| Crystal | Case | Theory | Remark | Result |
|---|---|---|---|---|
| Si₃N₄/Al₀.₂₅Ga₀.₇₅N (polar faces) | model's only N atom bonded to three Al and one Ga in the Al0.25Ga0.75N in a stack | PBEsol on HSE06 geometries | atoms' shifts narrowly missed their lab check; one small model of the interface | initial-state N 1s binding-energy shift (relative to the mean line inside the Al0.25Ga0.75N) -0.42 eV |
| Si₃N₄/GaN (polar faces) | model's only N atom bonded to four Si in the amorphous Si3N4 in a stack | PBEsol on HSE06 geometries | atoms' shifts narrowly missed their lab check; one small model of the interface; includes this model's interface dipole | initial-state N 1s binding-energy shift (relative to the mean line inside the GaN) -0.65 eV |
| a-Al₂O₃ on a-Si₃N₄ | model's only N atom bonded to two Si in the amorphous Si3N4 in a stack | PBEsol on HSE06 geometries | atoms' shifts narrowly missed their lab check; one small model of the interface | initial-state N 1s binding-energy shift (relative to the mean line inside the amorphous Si3N4) -1.72 eV |
| monoclinic HfO2(001) between TaN(001) electrodes | model's only N atom bonded to four Ta in the electrode in a stack | PBEsol on r²SCAN geometries | atoms' shifts narrowly missed their lab check; one small model of the interface; the stack has a lower, rebuilt form | initial-state N 1s binding-energy shift (relative to the mean line inside the electrode) -0.59 eV |
| Al₂O₃-on-Al₀.₂₅Ga₀.₇₅N heterostructure with (0001) substrate orientation | model's only N atom bonded to three Ga and one H in the Al0.25Ga0.75N in a stack | PBEsol on HSE06 geometries | atoms' shifts narrowly missed their lab check; one small model of the interface; the glass has partly ordered | initial-state N 1s binding-energy shift (relative to the mean line inside the Al0.25Ga0.75N) 0.54 eV |